First-principles data

Formula  Symmetry  Functional  Formation enthalpy [eV atom⁻¹]
TlSiP  R3m  DFT-PBEsol  0.19